* Ga6P5N (space group P31m): WC electron effective mass m* 0.10 m0
* ordered InTe0.5Se0.5, two-dimensional structure: DFT-PBEsol (remark: doubtful) VBM depth below vacuum 5.7 eV
* zinc gallium selenide (ZnGa2Se4) (space group I-4), Ge atom occupying a Ga lattice site (site 2 of 2), doped with 10% germanium and biaxially strained by +3% in the (001) plane: DFT-HSE06 calculated largest gap near E_F 1.165 eV, calculated HOMO-LUMO gap 0.296 eV, net magnetic moment of the simulation cell (spin only) 1 μB, largest local spin magnetic moment μ_spin 0.118 μB; vs experiment: undoped ZnGa2Se4 (defect chalcopyrite, I-4): band gap = 2.2 eV (298 K, approximate)
* SiSn (space group R-3m), Sb substituting for Si, 1 in 14: DFT-PBEsol density of states N(E) averaged over approximately E_F ± 0.4 eV 0.265 states/eV per atom
* ZrMo3Se3Te5 (space group Pm), sheet, 1 layer: vdW-DF-C09 (remark: doubtful) work function 5.4 eV
* AlCu (space group R-3m), Cd atom occupying an Al lattice site, 1-in-16 replacement: PBE+D3 (remark: doubtful: it includes the strain energy of another functional's geometry) energy of substitution 0.9 eV
* rhombohedral BFO (space group R3c), neutral vacancy on the Bi sublattice, 30-atom host supercell: DFT-r2SCAN mean radial shift ⟨Δr⟩ of the defect's first neighbours (negative if inward) 0.261 Å, largest displacement of a host atom 0.344 Å
* Hf2ZrC3 (space group Immm), (001) surface, 14.6 Å film: DFT (LDA) density of states N(E) averaged over approximately E_F ± 0.2 eV 0.308 states/eV per atom